| Crystal | Symmetry | Case | Theory | Remark | Result |
|---|---|---|---|---|---|
| tetragonal GeSi9 | I-4m2, no. 119 | uniaxial strain ∥ [100]: -1.6% | GGA-PBEsol | doubtful: the gap is so narrow that the bands may be inverted | harmonic average of the effective mass of holes over crystal directions 0.208 mₑ |
| trigonal InGa3N4 | P3m1, no. 156 | - | GGA-PBEsol | - | harmonic average of the effective mass of holes over crystal directions 0.382 mₑ |
| trigonal MgZn5Se3Te3 | P3m1, no. 156 | - | PBE+U | doubtful: the differences between the cells may be largely numerical noise or rounding | harmonic average of the effective mass of holes over crystal directions 0.278 mₑ |
| orthorhombic Li2Sn2O5 | Ccc2, no. 37 | - | GGA-PBE | doubtful | harmonic average of the effective mass of holes over crystal directions 3.374 mₑ |
| orthorhombic KBiHf2O6 | Pmm2, no. 25 | uniaxial strain ∥ [010]: -1.5% | GGA-PBE | doubtful | harmonic average of the effective mass of holes over crystal directions 1.751 mₑ |
| tetragonal KAl2TaO6 | P4mm, no. 99 | - | RPBE | doubtful: the gap is so narrow that the bands may be inverted | harmonic average of the effective mass of holes over crystal directions 2.199 mₑ |
| high quartz (silica) | - | +1% equibiaxial strain in (0001), other strain components zero | GGA-PBEsol | doubtful | harmonic average of the effective mass of holes over crystal directions 2.901 mₑ; strain energy E_s 2.123 meV atom⁻¹ |
| cubic lithium chloride | Fm-3m, no. 225 | at 3 GPa | r2SCAN+D3(BJ) | doubtful | harmonic average of the effective mass of holes over crystal directions 1.218 mₑ |
| monoclinic GaAl7P8 | Pm, no. 6 | uniaxial [010] strain of +2%, laterally clamped | r²SCAN | - | harmonic average of the effective mass of holes over crystal directions 0.447 mₑ; strain energy E_s 4.110 meV atom⁻¹; uniaxial stress (tension positive) 3.160 GPa |
| cubic barium titanate | - | uniaxial strain ∥ [001]: -1% | GLLB-SC | doubtful | harmonic average of the effective mass of holes over crystal directions 0.709 mₑ |
| tetragonal BaCaTi2O6 | P4/mmm, no. 123 | at 8 GPa | r²SCAN | doubtful | harmonic average of the effective mass of holes over crystal directions 1.182 mₑ |
| trigonal Be2Cd2Se3Te | P3m1, no. 156 | - | PBE+D3(BJ) | - | harmonic average of the effective mass of holes over crystal directions 0.320 mₑ |
| monoclinic Cu3TaAs2I2 | Cc, no. 9 | - | GGA-PBE | - | harmonic average of the effective mass of holes over crystal directions 0.567 mₑ |
| B1 sodium iodide | - | (111) plane strained biaxially by -1% | AM05 | - | harmonic average of the effective mass of holes over crystal directions 0.784 mₑ; strain energy E_s 0.840 meV atom⁻¹; average in-plane stress (σ_xx + σ_yy)/2 (tensile > 0) -0.256 GPa |
| tetragonal Ca2ZrTiO6 | P4/mmm, no. 123 | - | GGA-PBEsol | doubtful | harmonic average of the effective mass of holes over crystal directions 1.273 mₑ |
| Sc2Se2Te | - | sheet | GGA-PBE | - | harmonic average of the effective mass of holes over crystal directions 0.275 mₑ |